Computed values

formula & system & theory & remark & result \\
\hline
single-layer WS$_{2}$ stacked on polar single-layer Ga$_{2}$S$_{3}$ with the α-In$_{2}$Se$_{3}$ structure & cells: 2×2 on √3×√3, twist: 30°, polar layer: strained to match, dipole away from WS$_{2}$, sixfold side at the interface & rev-vdW-DF2 & not checked against measurements; this method probably binds layers somewhat too strongly & interlayer binding energy 16.03 meV/Å² \\
a bilayer of H-WSeTe (Te-W-Se from the bottom) on H-WSeTe (Se-W-Te from the bottom) sliding from AbA BaB to AbA CbC stacking & sites lettered from the bottom, anions in capitals & LDA & not checked against measurements; the LDA lacks long-range dispersion & interlayer binding energy (in AbA BaB stacking) 15.40 meV/Å² \\
HfSe$_{2}$-supported ZrSSe layer (S-Zr-Se bottom to top) under the AbC AbC → AbC BcA sliding transition & stacking notation starts at the bottom, capitals mark anions, common in-plane lattice imposed on the layers & r2SCAN+rVV10 & not checked against measurements & interlayer binding energy (in AbC AbC stacking) 17.24 meV/Å²; sliding barrier (out of AbC AbC stacking) 27.10 meV per unit cell; sliding barrier per area (out of AbC AbC stacking) 2.236 meV/Å²; sliding barrier (out of AbC BcA stacking) 4.23 meV per unit cell; peak interlayer shear stress (out of AbC AbC stacking) 423 MPa \\
5-layer stack of BN in Ab Bc Ca Ac Cb stacking & stacking sequence read from the bottom up, capital letters denote anions & rev-vdW-DF2 & not checked against measurements; this method probably binds layers somewhat too strongly & interlayer binding energy (per interface) 21.26 meV/Å² \\
bilayer of MoSiGeN4 (N-Ge-N-Mo-N-Si-N from the bottom) on MoSi2N4 sliding from AbBcBbA BaAcAaB to AbBcBbA CbBaBbC stacking & stacking notation starts at the bottom, capitals mark anions, common in-plane lattice imposed on the layers & optB86b-vdW & not checked against measurements; this method probably binds layers somewhat too strongly & interlayer binding energy (in AbBcBbA BaAcAaB stacking) 28.35 meV/Å²; sliding barrier (out of AbBcBbA BaAcAaB stacking) 35.75 meV per unit cell; sliding barrier per area (out of AbBcBbA BaAcAaB stacking) 4.819 meV/Å²; sliding barrier (out of AbBcBbA CbBaBbC stacking) 1.09 meV per unit cell \\
antiparallel bilayer of WGe2N4 sliding from AbBcBbA BaAcAaB to AbBcBbA CbBaBbC stacking & stacking sequence read from the bottom up, capital letters denote anions & r2SCAN+rVV10 & not checked against measurements & interlayer binding energy (in AbBcBbA BaAcAaB stacking) 31.02 meV/Å²; sliding barrier (out of AbBcBbA BaAcAaB stacking) 50.70 meV per unit cell; sliding barrier per area (out of AbBcBbA BaAcAaB stacking) 6.517 meV/Å²; sliding barrier (out of AbBcBbA CbBaBbC stacking) 1.85 meV per unit cell; peak interlayer shear stress (out of AbBcBbA BaAcAaB stacking) 1345 MPa \\
a 6-layer stack of MoSe2 in AbA BcB AbA BcB AbA BcB stacking & sites lettered from the bottom, anions in capitals & rev-vdW-DF2 & not checked against measurements; sensitive to the choice of valence shells & interlayer binding energy (per interface) 22.60 meV/Å² \\
GaS monolayer on a polar single-layer CuBiP$_{2}$S$_{6}$ substrate & polar layer strained into a √3×√3 on 1×1 coincidence cell at 30° rotation, its side without copper facing GaS and its dipole pointing the opposite way & optB86b-vdW & not checked against measurements; this method probably binds layers somewhat too strongly & interlayer binding energy 19.41 meV/Å² \\
a 5-layer stack of WSe2 in AbA CaC AbA CaC AbA stacking & sites lettered from the bottom, anions in capitals & rev-vdW-DF2 & not checked against measurements; sensitive to the choice of valence shells & interlayer binding energy (per interface) 22.47 meV/Å² \\
a bilayer of α-In2Se3-type Al2Te3 (fourfold side down) on α-In2Se3-type Al2Te3 (fourfold side up) sliding from AcBbA BcCaB to AcBbA CaAbC stacking & sites lettered from the bottom, anions in capitals & rev-vdW-DF2 & not checked against measurements; sensitive to the choice of valence shells & interlayer binding energy 16.14 meV/Å²; peak interlayer shear stress 284 MPa \\
a bilayer of SnSSe (S-Sn-Se from the bottom) on SnS2 sliding from AbC AcB to AbC BaC stacking & sites lettered from the bottom, anions in capitals, strained to a common lattice & optB86b-vdW & not checked against measurements; sensitive to the choice of valence shells & interlayer binding energy (in AbC BaC stacking) 20.16 meV/Å²; sliding barrier (out of AbC BaC stacking) 22.63 meV per unit cell; sliding barrier per area (out of AbC BaC stacking) 1.900 meV/Å²; sliding barrier (out of AbC AcB stacking) 18.15 meV per unit cell; peak interlayer shear stress (out of AbC BaC stacking) 434 MPa \\
heterobilayer of PtS$_{2}$ stacked on polar α-In$_{2}$Se$_{3}$ & (2×2)/(√3×√3)R30° supercell, polar layer strained to match, polarization pointing toward PtS$_{2}$ on its tetrahedral side & optB86b-vdW & not checked against measurements; sensitive to the choice of valence shells & interlayer binding energy 16.47 meV/Å²; interlayer spacing between the facing atomic planes 3.270 Å \\
bilayer of ZrSSe (S-Zr-Se from the bottom) on ZrSSe (Se-Zr-S from the bottom) sliding from AcB CaB to AcB AbC stacking & stacking sequence read from the bottom up, capital letters denote anions & LDA & not checked against measurements; the LDA lacks long-range dispersion & interlayer binding energy 10.55 meV/Å² \\
monolayer boron phosphide on a polar monolayer of α-In2Se3-type Ga2S3 & 2×2 on √3×√3 cells, rotated by 30°, the polar layer strained to fit, the polar layer's dipole towards boron phosphide, which lies on its fourfold side & optB86b-vdW & not checked against measurements; this method probably binds layers somewhat too strongly & interlayer binding energy 17.74 meV/Å² \\
bilayer of GaSe-type Ga2SeTe (Te-Ga-Ga-Se from the bottom) on SnSe2 sliding from AbC AbbA to AbC BccB stacking & stacking notation starts at the bottom, capitals mark anions, common in-plane lattice imposed on the layers & LDA & not checked against measurements; rough, as the gap is nearly or fully closed; the LDA lacks long-range dispersion & interlayer binding energy (in AbC AbbA stacking) 12.75 meV/Å² \\
monolayer H-MoTe$_{2}$ on a monolayer of polar CuBiP$_{2}$S$_{6}$ & √3×√3 on 1×1 cells, rotated by 30°, the polar layer strained to fit, the polar layer's dipole towards H-MoTe2, which lies on its side with the Cu & optB86b-vdW & not checked against measurements; sensitive to the choice of valence shells & interlayer binding energy 23.34 meV/Å²; interlayer spacing between the facing atomic planes 3.310 Å \\